Compound	Space group	Case	Theory	Remark	Energy of substitution [eV]
CdHgZnS3	P2_1, No. 4	point defect Ag_Hg, site fraction 1/6	GGA-PBEsol	-	0.96
pyrite-type plumbic oxide	-	point defect Al_Pb, site fraction 1/16	AM05	doubtful: it includes the strain energy of another functional's geometry	-2.95
langasite-type Sr3Fe3Si2NbO14	-	point defect B_Si, site fraction 1/6	r2SCAN+rVV10	not the ground state; doubtful: it includes the strain energy of another functional's geometry	3.64
V5Al	C2/m, No. 12	point defect Ta_V (site 2 of 3), site fraction 1/20	GGA-PBEsol	-	0.29
HfTaSe	P4/nmm, No. 129	point defect Nb_Ta, site fraction 1/8	HSE06+D3(BJ)	-	-0.07
Bi2Te3-type indium sesquitelluride	-	point defect Nb_In, site fraction 1/14	r2SCAN+rVV10	-	-0.06
BaIn2O4	I41/amd	P substituting for O, 1 in 16	SevenNet-0+D3(BJ) (machine-learned potential)	-	3.71
cubic barium zirconium oxide	-	point defect La_Zr, site fraction 1/8	r²SCAN	doubtful: two programs disagree under PBEsol	4.59
Ta2Nb2TiC5	R3m	Hf substituting for Nb (site 2 of 2), 1 in 8	HSE	-	-0.64
chalcopyrite cadmium germanium diarsenide	-	point defect P_As, site fraction 1/16	HSE	-	0.03
Zr3In	P63/mmc	Tl substituting for In (site 2 of 2), 1 in 8	r2SCAN+SOC	-	0.47
ZnAl2SnN4	Pm, No. 6	point defect In_Sn, site fraction 1/4	r²SCAN	-	1.01
rock-salt scandium monoselenide	Fm-3m, No. 225	point defect Cl_Se, site fraction 1/16	PET-MAD-S 1.6 (machine-learned potential)	-	1.07
Mg3In2Sn3	P-1	Bi substituting for Sn (next to 4 In, 6 Mg and 2 Sn), 1 in 12	vdW-DF3-opt2	doubtful: it includes the strain energy of another functional's geometry	0.08
tantalum monophosphide	I4_1md, No. 109	point defect N_P, site fraction 1/18	r²SCAN	-	1.23
zinc orthosilicate phase II	-	point defect Na_Si, site fraction 1/6	HSE	doubtful: it includes the strain energy of another functional's geometry	11.88